formula  system  theory  binding energy E$_b$ of the ruthenium 3d5/2 level with respect to the Fermi energy after calibration to one experimental line [eV]  XPS chemical shift of Ru 3d5/2 from the substrate component [eV]
0.25 ML O(hcp)/Ru(0001)-(2×2)  surface Ru atom (bonded to O and 9 Ru, and to Cl of the adsorbate; 1.1 Å below the adsorbate-free surface's top heavy atom; one of 3 alike) beside adsorbed atomic Cl, adsorbate coverage of 0.99 per nm²  RPBE ΔSCF on r2SCAN+rVV10 geometries  280.20  0.20